* Y₄CuAuZn₂ [Pmm2, no. 25], same cell size and shape as Y₄CdAuZn₂: SOGGA density of states within about 0.2 eV of the Fermi level 0.768 states/eV per atom
* Co₇PtNi₂ [P3m1, no. 156]: DFT-PBEsol energy of formation 0.04 eV per atom